First-principles data

| Formula | Case | Theory | Remark | Result |
|---|---|---|---|---|
| 5-layer WSe₂ with AbA BcB AbA CaC AbA stacking | stacking listed bottom to top, anions in uppercase | r²SCAN+rVV10 | not checked against measurements | atom-averaged electrostatic potential of layer 2 minus that of layer 1 (counting from the bottom) -38.8 mV; areal density of electrons transferred upward from layer 1 to layer 2 1.36 ×10¹² cm⁻²; atom-averaged electrostatic potential of layer 3 minus that of layer 2 (counting from the bottom) 47.8 mV; areal density of electrons transferred upward from layer 2 to layer 3 -1.46 ×10¹² cm⁻²; atom-averaged electrostatic potential of layer 4 minus that of layer 3 (counting from the bottom) 47.6 mV; areal density of electrons transferred upward from layer 3 to layer 4 -1.47 ×10¹² cm⁻² |
| 6L-WS₂ in the AbA–BcB–CaC–AbA–BcB–CaC stacking configuration | stacking listed bottom to top, anions in uppercase | rev-vdW-DF2 | not checked against measurements | atom-averaged electrostatic potential of layer 2 minus that of layer 1 (counting from the bottom) -52.3 mV; atom-averaged electrostatic potential of layer 3 minus that of layer 2 (counting from the bottom) -60.9 mV; atom-averaged electrostatic potential of layer 4 minus that of layer 3 (counting from the bottom) -61.1 mV; atom-averaged electrostatic potential of layer 5 minus that of layer 4 (counting from the bottom) -61.2 mV; atom-averaged electrostatic potential of layer 6 minus that of layer 5 (counting from the bottom) -68.8 mV |
| 7-layer stack of BN in Ab Bc Ca Ab Bc Ca Ab stacking | stacking listed bottom to top, anions in uppercase | rev-vdW-DF2 | not checked against measurements | atom-averaged electrostatic potential of layer 2 minus that of layer 1 (counting from the bottom) 163.1 mV; atom-averaged electrostatic potential of layer 3 minus that of layer 2 (counting from the bottom) 143.6 mV; atom-averaged electrostatic potential of layer 4 minus that of layer 3 (counting from the bottom) 142.2 mV; atom-averaged electrostatic potential of layer 5 minus that of layer 4 (counting from the bottom) 141.9 mV; atom-averaged electrostatic potential of layer 6 minus that of layer 5 (counting from the bottom) 140.1 mV; atom-averaged electrostatic potential of layer 7 minus that of layer 6 (counting from the bottom) 108.0 mV |
| a 5-layer stack of MoS2 in AbA BaB CbC BaB AbA stacking | sites lettered from the bottom, anions in capitals | HSE06 on r²SCAN+rVV10 geometries | not checked against measurements | atom-averaged electrostatic potential of layer 2 minus that of layer 1 (counting from the bottom) 7.5 mV; atom-averaged electrostatic potential of layer 3 minus that of layer 2 (counting from the bottom) 51.5 mV; atom-averaged electrostatic potential of layer 4 minus that of layer 3 (counting from the bottom) -51.5 mV; atom-averaged electrostatic potential of layer 5 minus that of layer 4 (counting from the bottom) -7.5 mV |